Computed values

| Crystal | Symmetry | Case | Functional | Result | measured |
|---|---|---|---|---|---|
| RbLuO$_{2}$ | R-3m | - | r2SCAN | density 7.47 g/cm³; signed distance to the hull of all other phases (positive above) -98 meV per atom; cohesive energy (E$_{coh}$) 5.64 eV/atom | density 7.6 g/cm³ |
| Sc3Ir9B4 | R-3m | - | PBE | ΔH$_{f}$ -0.53 eV/atom | - |
| KCu$_{4}$S$_{3}$ | P4/mmm | spin-unpolarized | r2SCAN | ΔH$_{f}$ -0.52 eV/atom | - |
| sodium iron trifluoride (NaFeF$_{3}$) | Cmcm | - | r2SCAN | density 3.89 g/cm³; signed distance to the hull of all other phases (positive above) 29 meV per atom; cohesive energy (E$_{coh}$) 4.29 eV/atom | - |